PW91 run on zirconium diselenide (ZrSe2), sheet finished: lowest optical phonon at the zone centre (negative if imaginary) = 96.60 cm⁻¹
rSCAN run on CrFe3O6 in R3 finished: theoretical band gap = 0.92 eV